According to DFT (r2SCAN), a Ga atom (neighbours O at 1.92, 1.96, 1.98 and 2.01 Å; nearest metal Ga at 2.91 Å; 2.07 Å from the defect) with the most spin in its sphere at an O vacancy holding one H (charge 0; as H on metal; the missing O was bonded to 2 Ga; nearest metals Ga at 1.7 Å, Ga at 2.1 Å, Ga at 2.7 Å, Zn at 2.8 Å and Zn at 3.1 Å) in amorphous In-Ga-Zn oxide (In:Ga:Zn = 1:4:1) (remark: a learned potential made the glass; it may ionize in a larger cell; this form is never the stable one in HSE06) has a s-like net spin within the atom's PAW radius of 0.077 electrons, a l = 1 projected spin population in the atom's PAW augmentation sphere of 0.074 electrons and a d-projected spin population within the atomic PAW sphere of 0.013 electrons.